According to r2SCAN+rVV10, a Pt(111)/Ti-ended tetragonal perovskite-structured PbTiO<sub>3</sub>(100) stack has an equilibrium interface separation d<sub>eq</sub> of 2.21 angstrom. According to r2SCAN+rVV10, Fm-3m GeTe(100) with a Fm-3m RbH(100) overlayer has an interfacial work of separation of 0.30 J m-2, a shortest interatomic distance across the interface of 3.70 angstrom and an interface dipole (ID) of -0.93 eV. At the HSE06 + spin-orbit coupling level, the Al<sub>x</sub>Ga<sub>1−x</sub>N (x = 0.125)/In<sub>x</sub>Ga<sub>1−x</sub>N (x = 0.125) heterojunction, pseudomorphic on ZnO(0001) shows a conduction band offset E<sub>c</sub>(In<sub>0.125</sub>Ga<sub>0.875</sub>N) − E<sub>c</sub>(Al<sub>0.125</sub>Ga<sub>0.875</sub>N) of -0.438 eV, a theoretical E<sub>g</sub>(Al<sub>0.125</sub>Ga<sub>0.875</sub>N) of 3.247 eV and a theoretical E<sub>g</sub>(In<sub>0.125</sub>Ga<sub>0.875</sub>N) of 2.685 eV. At the r2SCAN+rVV10 level, Pm-3m CsAu(100) with a Cmcm BaZnOS(010) overlayer shows an interfacial work of separation of 0.70 J m-2, a shortest interatomic distance across the interface of 3.14 angstrom and an interface dipole (ID) of 0.25 eV. According to r2SCAN with HSE06 band edges, a Ti<sub>3</sub>Ga/H-terminated diamond(100) Schottky contact (remark: this method failed its lab check) has a Schottky barrier to the conduction band of 4.50 eV and a Schottky barrier to the valence band of 0.80 eV. At the DFT (r2SCAN) level, a Sb/GaP(110) Schottky contact shows an interfacial energy of 0.63 J m-2. According to r2SCAN+rVV10, Fm-3m BaS(100) on P-1 HfZrO4(001) [baddeleyite (001)] has an interfacial work of separation of 0.80 J m-2, a shortest interatomic distance across the interface of 2.49 angstrom and an interface dipole (ID) of -1.50 eV. According to r2SCAN+rVV10 with HSE06 band edges, a P-4m2 AlGaAs<sub>2</sub>(001) [zincblende (100)]/I-42d ZnSiAs<sub>2</sub>(100) junction, coincidence cell 4 (remark: not checked against measurements) has a valence band offset E<sub>v</sub>(AlGaAs<sub>2</sub>) − E<sub>v</sub>(ZnSiAs<sub>2</sub>) of -0.14 eV and a conduction band offset E<sub>c</sub>(AlGaAs<sub>2</sub>) − E<sub>c</sub>(ZnSiAs<sub>2</sub>) of -0.08 eV. According to HSE06 + spin-orbit coupling, Hg0.375Cd0.125Mg0.5S/GaP0.75Sb0.25 on MgS0.875Se0.125(110) (remark: this method failed a lab check: barrier for electrons) has a conduction band offset E<sub>c</sub>(GaP<sub>0.75</sub>Sb<sub>0.25</sub>) − E<sub>c</sub>(Hg<sub>0.375</sub>Cd<sub>0.125</sub>Mg<sub>0.5</sub>S) of 0.701 eV. According to DFT (r2SCAN), MgEr on ZnO(0001) has an interfacial energy of -9.29 J m-2. According to r2SCAN+rVV10, Pm-3m Ti3AlN(100) on Fd-3m Ti2C(100) has an interfacial work of separation of 4.46 J m-2, a shortest interatomic distance across the interface of 2.00 angstrom and a contact potential of 0.04 eV. According to DFT (r2SCAN), Si_Al or Si_Ga at the Al<sub>0.25</sub>Ga<sub>0.75</sub>N/GaN(0001) interface (0.95×10¹⁴/cm²) has an impurity segregation energy (interface minus bulk GaN) of 0.05 eV and an impurity segregation energy (interface minus bulk Al<sub>0.25</sub>Ga<sub>0.75</sub>N) of -0.06 eV.